LDA run on Cd6SSeTe4 (P3m1) finished: cell volume per atom = 24.6 A^3/atom